At the GGA-PBEsol level, Cu$_{2}$ZnGeSeSTe$_{2}$ in Cm shows an average volume per atom of 23.0 Å^3/atom.
According to HSE06+BSE, H6O2ICl in R3m (-2% biaxial strain in the (0001) plane) has an E$_{b}$ (lowest direct exciton) of 0.748 eV, a lowest optically allowed excitonic transition energy of 4.847 eV and a n(589 nm) with excitonic effects of 1.799.